DFT results

the gas-phase reaction MoCl5 + Si(NH2)4 → Mo(NHSi(NH2)3)Cl4 + HCl, second reactant: a molecular model of an amino group; surface modeled: silicon nitride
functional: ωB97X-D3(BJ)
H-Cl distance (new bond in the second product): 1.28 Å
H-Cl Mayer bond order (new bond in the second product): 0.99

the gas-phase addition OsO4 + HCl → OsO3(OH)Cl
functional: ωB97X-D3(BJ)
H-Cl distance (broken bond, in the product): 2.21 Å
H-Cl Mayer bond order (broken bond, in the product): 0.05
Os-Cl distance (new bond in the product): 2.41 Å
Os-Cl Mayer bond order (new bond in the product): 0.78
H-O distance (new bond in the product): 0.97 Å
H-O Mayer bond order (new bond in the product): 0.93

MoO$_2$Br$_2$ + HCl → MoO(OH)Br$_2$Cl addition transition state in the gas phase, on the singlet potential energy surface
functional: ωB97X-D3(BJ)
H-Cl distance (breaking bond): 1.62 Å
H-Cl Mayer bond order (breaking bond): 0.42
Mo-Cl distance (forming bond): 2.74 Å
Mo-Cl Mayer bond order (forming bond): 0.54
H-O distance (forming bond): 1.17 Å
H-O Mayer bond order (forming bond): 0.50

TS of the protolysis MoCl$_4$(g) + HN(CH$_3$)$_2$(g) → Mo(N(CH$_3$)$_2$)Cl$_3$(g) + HCl(g), triplet pathway
functional: ωB97X-D3(BJ)
H-Cl distance (forming bond): 1.34 Å
H-Cl Mayer bond order (forming bond): 0.82

TS(ScCl$_3$ + SiH$_4$ → Sc(SiH$_3$)Cl$_2$ + HCl, gas-phase silylation), on the singlet potential energy surface
functional: ωB97X-D3(BJ)
H-Cl distance (forming bond): 1.36 Å
H-Cl Mayer bond order (forming bond): 0.74

reaction intermediate of RhCl(CO)$_2$(g) + SiH$_4$(g) → Rh(SiH$_3$)(CO)$_2$(g) + HCl(g), singlet, whose only reacting bonds are the old Rh-Cl and the new Rh-Si, off the path
functional: ωB97X-D3(BJ)
H-Cl distance (bond that the reaction forms): 3.84 Å
H-Cl Mayer bond order (bond that the reaction forms): 0.04

the reactant complex of the gas-phase protolysis Al(CH3)2Cl + N2H4 → Al(NH2NH)(CH3)2 + HCl, singlet
functional: ωB97X-D3(BJ)
H-Cl distance (bond that the reaction forms): 2.55 Å
H-Cl Mayer bond order (bond that the reaction forms): 0.05

the gas-phase protolysis MoCl5 + HCOOH → Mo(HCOO)Cl4 + HCl
functional: ωB97X-D3(BJ)
H-Cl distance (new bond in the second product): 1.28 Å
H-Cl Mayer bond order (new bond in the second product): 0.99